## Ni2Mg3 (P4/mbm)
r²SCAN results
net magnetization: 0.0 μB/atom